Calculated properties

crystal & space group & system & theory & result \\
\hline
CaYZn$_2$Ga$_2$ intermetallic & P$\bar{3}$m1, No. 164 & -1% biaxial strain in the (0001) plane & r²SCAN-L & electronic DOS in a window of about ±0.2 eV centered on the Fermi energy 0.411 states/eV per atom \\
MoCu3 & P63/mmc & - & TM & electronic DOS in a window of about ±0.2 eV centered on the Fermi energy 0.779 states/eV per atom \\
BaYPd4 & F-43m & - & GGA-PBEsol & electronic DOS in a window of about ±0.2 eV centered on the Fermi energy 0.627 states/eV per atom \\
FeCo2Ge & P4/mmm & +1.6% biaxial strain in the (001) plane & vdW-DF & electronic DOS in a window of about ±0.2 eV centered on the Fermi energy 0.670 states/eV per atom; average electron speed at the Fermi level 2.821 10⁵ m/s; spin polarization near E$_F$ -45.09 %; maximum atom-resolved spin moment 2.725 μ_B \\